Calculated properties

1. BiCuOTe [P4/nmm]: r2SCAN r2SCAN work of adhesion to Zn(0001) 0.38 J m⁻², interface energy γ_int with the (0001) face of zinc from r²SCAN 0.34 J m⁻², r2SCAN wetting ratio with Zn(0001) 0.492
2. CuGe [Imma]: r2SCAN r2SCAN work of adhesion to Zn(0001) 1.08 J m⁻², interface energy γ_int with the (0001) face of zinc from r²SCAN 0.21 J m⁻², r2SCAN wetting ratio with Zn(0001) 1.392